{"compound": "α-quartz silicon dioxide", "system": "oxygen-phosphorus pair (Oᵢ–P_Si), net spin 1 μB at charge 0 and 0 μB at charge -1, in a metastable form at charge 0", "method": "DFT-r2SCAN", "remark": "such energies were too low in their lab check", "vertical emission energy for radiative capture of an electron by the defect in charge state 0 [eV]": 2.25, "vertical photoionisation energy for hole release from charge state 0 [eV]": 4.35}
{"compound": "A-lanthana", "system": "cobalt at the lanthanum position, net spin 6 μB at charge +2 and 5 μB at charge +1", "method": "DFT-HSE06", "remark": "the same atoms are lower as another defect; the spin is unsure; such energies were too low in their lab check", "vertical emission energy for radiative capture of an electron by the defect in charge state +2 [eV]": 3.47}
{"compound": "monoclinic ZrO2", "space_group": "P21/c", "system": "As on O's site, on the O site with 3 Zr neighbours at a mean 2.09 Å, net spin 1 μB at charge +2 and 0 μB at charge +1", "method": "DFT-HSE06", "remark": "it has rearranged away from the named sites; one charge is never the lowest (negative U); such energies were too low in their lab check", "vertical emission energy for radiative capture of an electron by the defect in charge state +2 [eV]": 1.63, "vertical excitation energy from the defect level to the CBM, initial charge state +1 [eV]": 3.58}
{"compound": "monoclinic hafnia", "system": "vacancy-strontium pair (V_O–Sr_Hf), on the O site with 3 Hf neighbours at a mean 2.08 Å, net spin 0 μB at charge 0 and 1 μB at charge -1", "method": "DD-r2SCAN", "remark": "the host also self-traps holes; such values missed their lab check", "photon energy of vertical emission on hole capture at charge -1, if radiative [eV]": 3.42, "vertical photoionisation energy for hole release from charge state 0 [eV]": 6.20}